Calculated properties

- ZB gallium(III) arsenide, As–Ga complex (As_Ga–Ga_As), charge -1, spin 1/2, about C3v symmetry, nucleus: As with 1 Ga at 2.49 Å and 3 As at 2.52 to 2.53 Å, part of the defect, 2.52 Å from the atom with the most spin: DD-PBE0 on HSE06 geometries (remark: this charge is never the stable one) arsenic-75 quadrupolar coupling constant CQ -166 MHz, net spin within the atom's Voronoi cell 0.148 electrons